With hybrid DFT (HSE06), we obtain for zinc- and tantalum-codoped wurtzite GaN, with 4.17% and 2.08% of cation sites occupied, respectively (fully relaxed, single Ga₄₅Zn₂TaN₄₈ SQS) (remark: the same calculation in r2SCAN+rVV10 missed its lab check) an ordinary component of the high-frequency dielectric tensor, E ⊥ c of 5.17 and an ε∞,∥ of 5.33.

With PBE0-D3(BJ)/SMD//B3LYP-D4, we obtain for the aqueous oxidation of the Si-Si bond of SiH2(SiH3)-SiH3 (a cluster model of silicon) by H2O2 with F⁻ (stepwise oxidation mechanism, with 3 additional explicit waters, etchant as a preformed complex at 1 M) (remark: this method missed its lab check) a G_rel of the reactant complex (RC) at 25 °C, with the infinitely separated reactants set to zero of 22.9 kJ/mol, a free energy of TS1 with respect to the isolated reactants at 25 °C (Si–O formation with 2 H transfers) of 74.6 kJ/mol, a relative Gibbs energy of the intermediate (bond unbroken, 25 °C, separated reactants = 0) of 72.9 kJ/mol, a TS2 free energy at 25 °C referenced to infinitely separated reactants (Si-O bond making, Si-Si and O-O bond breaking, 4 H transfers) of 92.5 kJ/mol and a Gibbs energy ΔG of the post-reactive complex relative to the reactants at infinite separation (25 °C) of -447.1 kJ/mol.

Calculations on a random distribution of interstitial nitrogen in NiSi₂ (No. 225) (N_defects/N_sites = 12.1/100, static ions, directional average) with PBEsol + Kubo-Greenwood (remark: not checked against measurements; not fully relaxed) yield a residual (zero-temperature) resistivity of 208 μΩ·cm and a ρ_res/c (c = defect concentration) of 17 μΩ cm per % of sites.

With PBEsol ΔSCF on HSE06 geometries, we obtain for a Zn atom (bonded to 5 O at 2.04 to 2.17 Å; 1.7 Å into the amorphous HfO2 from the interface) in a stack of non-crystalline HfO₂ layer over a non-crystalline InGaZn₄O₇ underlayer (remark: atoms' shifts narrowly missed their lab check; one small model of the interface; includes this model's interface dipole) a core-level shift (CLS) of Zn 2p from its mean binding energy at interior sites of the amorphous InGaZn₄O₇ of -0.14 eV, an initial-state Zn 2p CLS (vs. a-InGaZn₄O₇ interior average) of -0.28 eV and a core-hole screening contribution to the Zn 2p shift with respect to the average line in the interior of the amorphous InGaZn₄O₇ of 0.14 eV.

With PBEsol ΔSCF on HSE06 geometries, we obtain for a Zr atom (bonded to 6 O at 1.99 to 2.61 Å; 2.2 Å from the defect's centre; 0.6 Å into the amorphous ZrO2 from the interface) at an O vacancy (charge +2; 0.3 Å into the amorphous Al2O3 from the interface) in a stack of non-crystalline ZrO₂ layer over a non-crystalline Al₂O₃ underlayer (remark: atoms' shifts narrowly missed their lab check; one small model of the interface; includes a wider rearrangement of the stack; atoms move off their sites; the defect has rebonded away from its first site) a total minus initial-state Zr 3d BE shift, both measured from the mean line inside the amorphous ZrO₂ with the defect absent of 0.15 eV.

With ωB97X-D3(BJ), we obtain for the transition state of the gas-phase abstraction Ir(MeCp)(cod) + H → Ir(cyclo[CH2CH2CHCHCH2CHCHCH])(MeCp) + H2 (doublet path; cod: 1,5-cyclooctadiene) a magnitude of the imaginary vibrational frequency of 1316 cm^-1, a Hirshfeld partial charge summed over the first reactant's atoms of 0.06 e and a net unpaired spin population on the atoms from the first reactant of 0.54.

With DD-RSH-CAM, we obtain for a zinc atom occupying a zirconium lattice site (ZnZr) in O₆Pb₂TiZr (No. 160) a charge-state transition level (0/-2) referenced to the VBM of 0.54 eV and a charge-state transition level (0/-2) under the CBM of 3.84 eV.

With CCSD(T)//PBE0-D3(BJ), we obtain for the gas-phase reaction Os(CO)4 → Os(CO)3 + CO a bond dissociation enthalpy at 298 K of 186.7 kJ/mol.